DFT results

At the DFT (r2SCAN) level, K3SbBr2F6 [C2/m] shows a formation energy of -2.45 eV atom⁻¹.
According to DFT (r2SCAN), Ba2Mg4Zn3Al [P-4m2] has a formation energy of -0.10 eV atom⁻¹.
At the DFT (r2SCAN) level, RhPd2Cu [P4/mmm] shows a formation energy of 0.00 eV atom⁻¹.
At the r2SCAN+U+rVV10 level, Rb2MnGeCl6 [Fm-3m] shows a formation energy of -1.68 eV atom⁻¹.
According to DFT (r2SCAN), Ta2TeO8 [C2/m] has a formation energy of -2.22 eV atom⁻¹.
At the DFT (r2SCAN) level, Ti2W2Rh [I4/mmm] shows a formation energy of -0.44 eV atom⁻¹.
According to r2SCAN+U, YNiO3 [R-3c] has a formation energy of -2.46 eV atom⁻¹.
At the DFT (r2SCAN) level, La12Co5Al [C2/m] shows a formation energy of -0.06 eV atom⁻¹.
According to DFT (r2SCAN), La6Ru2Ge [C2/c] has a formation energy of -0.36 eV atom⁻¹.
At the r2SCAN+rVV10 level, LiCa2Br5 [Cmcm] shows a formation energy of -2.09 eV atom⁻¹.
At the r2SCAN+U+rVV10 level, Tl2GaTiCl6 [P-1] shows a formation energy of -1.38 eV atom⁻¹.
According to DFT (r2SCAN), HfIrSn [P-62m] has a formation energy of -0.75 eV atom⁻¹.
At the DFT (r2SCAN) level, Zr11Fe4Zn9 [Cmmm] shows a formation energy of -0.23 eV atom⁻¹.
At the r2SCAN+rVV10 level, KH2TeCl8 [P-1] shows a formation energy of -0.92 eV atom⁻¹.
At the DFT (r2SCAN) level, Zr6MnSi2 [P-62m] shows a formation energy of -0.48 eV atom⁻¹.
At the DFT (r2SCAN) level, NiSbSe [Pmn21] shows a formation energy of -0.32 eV atom⁻¹.